Simulation summary

Crystal; Space group; Functional; Remark; Formation enthalpy [eV per atom]; measured
Ag1 Mo1 Rh1; Imm2, #44; DFT (r2SCAN); -; 0.21; -
Ge3 Mo1 Si1 W1; Cm, #8; hybrid DFT (HSE06); doubtful: it includes the strain energy of another functional's geometry; -0.15; -
Ag1 Ca4; I4/m, #87; DFT (r2SCAN); -; -0.10; -
Sc6AlN7; Immm; r2SCAN+rVV10; -; -2.11; -
Gd2S3-type Sc₂O₃; Pnma, #62; DFT-PBEsol; -; -3.51; Sc2O3 (C-type, Ia-3): formation enthalpy -1906 kJ/mol, or -3.951 eV/atom
Bi1 Ga2 In1 P2; Cm, #8; DFT-PBEsol; -; -0.15; -
Ge1 Lu1 Ni4; F4̄3m, #216; hybrid DFT (HSE06); -; -0.28; -
Au1 La2 Si1; Pmmm, #47; DFT-PBEsol; -; -0.66; -